Within hybrid DFT (HSE06), Li2MnBr4 in Cmmm is found to have a computed largest energy gap near the Fermi level of 4.446 eV, a computed energy of the lowest unoccupied state relative to the highest occupied state of 4.446 eV and a maximum spin magnetic moment on a single atom of 4.662 μ_B.